## amorphous gallium zinc oxide with an atomic Ga:Zn ratio of 2:1, O atom (bonded to 2 Ga and 1 Zn; to 2 Ga and 2 Zn without the defect; 2.47 Å from the defect) at interstitial H (charge -1; as a hydroxyl; nearest metals Ga at 2.4 Å, Zn at 2.5 Å, Zn at 2.6 Å, Zn at 2.6 Å and Ga at 2.7 Å)
HSE06 on r2SCAN geometries results
remark: such values missed their lab check; a learned potential made the glass; metals trap two of the electrons; includes a lasting rearrangement of the glass
quadrupole coupling C_Q of ¹⁷O: 4.34 MHz

## amorphous gallium zinc oxide with an atomic Ga:Zn ratio of 5:1, O atom (bonded to 3 Ga; 2.38 Å from the defect) at interstitial H (charge -1; as H on metal; nearest metals Ga at 1.7 Å, Ga at 1.9 Å, Ga at 2.7 Å, Ga at 3.3 Å and Ga at 3.4 Å)
r2SCAN meta-GGA results
remark: such values missed their lab check; a learned potential made the glass; usually not the lowest form at this charge
quadrupole coupling C_Q of ¹⁷O: 5.55 MHz
field-gradient asymmetry η: 0.43

## a-In–Ga–Zn–O with cation ratio In:Ga:Zn = 1:4:1, O atom (of a hydroxyl; neighbours Ga at 1.85 Å (which has 5 O), Zn at 1.94 Å (4 O); H at 0.989 Å; 0.99 Å from the defect) at an O vacancy holding two H (charge +2; as one H on metal and a hydroxyl; the missing O was bonded to 3 Ga and 1 Zn; nearest metals Ga at 1.8 Å, Ga at 2.0 Å, Ga at 2.4 Å, Zn at 2.7 Å and Ga at 3.5 Å)
LAK on r2SCAN geometries results
remark: such values missed their lab check; a learned potential made the glass; the sign means little, as η is near 1
quadrupole coupling C_Q of ¹⁷O: 5.72 MHz
field-gradient asymmetry η: 0.98

## amorphous indium gallium oxide with an atomic In:Ga ratio of 1:5, O atom (bonded to 1 In and 2 Ga at 1.84 to 2.10 Å), quenched structure 5, no defects
r2SCAN with semicore states results
remark: such values missed their lab check; a learned potential made the glass
quadrupole coupling C_Q of ¹⁷O: 5.48 MHz

## a-In–Ga–Zn–O with cation ratio In:Ga:Zn = 3:2:1, O atom (bonded to 1 Ga and 2 Zn; 3.10 Å from the defect) at an O vacancy (charge +2; the missing O was bonded to 1 Ga and 3 Zn; nearest metals Zn at 2.4 Å, Zn at 2.5 Å, Zn at 2.6 Å, Ga at 2.7 Å and In at 3.1 Å)
HSE06 on r2SCAN geometries results
remark: such values missed their lab check; a learned potential made the glass
quadrupole coupling C_Q of ¹⁷O: 4.12 MHz

## a-In–Ga–Zn–O with cation ratio In:Ga:Zn = 1:3:6, O atom (bonded to 1 Ga and 2 Zn; 2.51 Å from the defect) at an O vacancy holding two H (charge 0; as two H on metals; the missing O was bonded to 2 Ga and 1 Zn; nearest metals Ga at 1.8 Å, Ga at 1.9 Å, Zn at 2.5 Å, Ga at 2.6 Å and Zn at 3.2 Å)
LAK on r2SCAN geometries results
remark: such values missed their lab check; a learned potential made the glass
quadrupole coupling C_Q of ¹⁷O: 3.87 MHz

## amorphous indium gallium oxide with an atomic In:Ga ratio of 2:1, O atom (bonded to 3 In and 1 Ga at 1.96 to 2.32 Å), quenched structure 7, no defects
LAK on r2SCAN geometries results
remark: such values missed their lab check; a learned potential made the glass
quadrupole coupling C_Q of ¹⁷O: -2.66 MHz

## amorphous indium zinc oxide with an atomic In:Zn ratio of 5:1, O atom (bonded to 3 In and 1 Zn; 3.72 Å from the defect) at an O vacancy with one H 2.1 Å away (charge -1; as H on metal; the missing O was bonded to 3 In; the metals nearest to the vacant site are In at 1.7 Å, In at 1.8 Å, In at 2.2 Å, In at 3.6 Å and In at 3.9 Å)
HSE06 on r2SCAN geometries results
remark: such values missed their lab check; a learned potential made the glass; the structure isn't a minimum in HSE06; metals trap two of the electrons, and in HSE06 such forms are almost never as stable as charge +1; the sign means little, as η is near 1
quadrupole coupling C_Q of ¹⁷O: 1.96 MHz

## amorphous gallium zinc oxide with an atomic Ga:Zn ratio of 1:1, O atom (bonded to 1 Ga and 3 Zn; 3.28 Å from the defect) at interstitial H (charge -1; as a hydroxyl; nearest metals Zn at 2.5 Å, Ga at 2.5 Å, Zn at 2.5 Å, Ga at 2.6 Å and Ga at 3.0 Å)
HSE06 on r2SCAN geometries results
remark: such values missed their lab check; a learned potential made the glass; metals trap two of the electrons; includes a lasting rearrangement of the glass
quadrupole coupling C_Q of ¹⁷O: -1.30 MHz

## amorphous In-Ga-Zn oxide (In:Ga:Zn = 1:1:2), O atom (bonded to 1 Ga and 3 Zn; 2.39 Å from the defect) at an O vacancy with one H 2.1 Å away (charge -1; as H on metal; the missing O was bonded to 1 Ga and 3 Zn; the metals nearest to the vacant site are Ga at 1.5 Å, Zn at 1.7 Å, Zn at 1.8 Å, Zn at 2.0 Å and Zn at 3.3 Å)
r2SCAN meta-GGA results
remark: such values missed their lab check; a learned potential made the glass; it may ionize in a larger cell; metals trap two of the electrons, and in HSE06 such forms are almost never as stable as charge +1
quadrupole coupling C_Q of ¹⁷O: -2.61 MHz
field-gradient asymmetry η: 0.89

## amorphous In-Zn oxide (In:Zn = 1:3), O atom (bonded to 1 In and 3 Zn; 3.56 Å from the defect) at an O vacancy (charge +2; the missing O was bonded to 4 Zn; nearest metals Zn at 2.2 Å, Zn at 2.4 Å, Zn at 2.5 Å, Zn at 2.8 Å and Zn at 3.5 Å)
HSE06 on r2SCAN geometries results
remark: such values missed their lab check; a learned potential made the glass
quadrupole coupling C_Q of ¹⁷O: 1.47 MHz

## amorphous indium zinc oxide with an atomic In:Zn ratio of 1:5, O atom (bonded to 4 Zn; 3.81 Å from the defect) at an O vacancy holding two H (charge 0; as two H on metals; the missing O was bonded to 2 In and 2 Zn; nearest metals Zn at 1.9 Å, In at 2.2 Å, In at 2.5 Å, Zn at 2.7 Å and Zn at 3.6 Å)
HSE06 on r2SCAN geometries results
remark: such values missed their lab check; a learned potential made the glass
quadrupole coupling C_Q of ¹⁷O: 2.74 MHz